First-principles data

GaAl4AsSb4 (space group Imm2), at 4 GPa | r²SCAN | lattice constant a 4.217 Å | lattice constant b 21.09 Å | lattice constant c 5.941 Å | density 4.649 g/cm³ | mean distance to the nearest neighbour 2.540 Å | shortest distance from Al to its first shell of neighbours 2.424 Å
HgWO4 (space group I41/a) | HSE06 | lattice constant a 5.307 Å | lattice constant c 11.28 Å | density 9.372 g/cm³ | mean distance to the nearest neighbour 1.898 Å | shortest distance from W to another atom 1.791 Å; vs expt.: HgWO4 (monoclinic, C2/c): density 9.212 g/cm³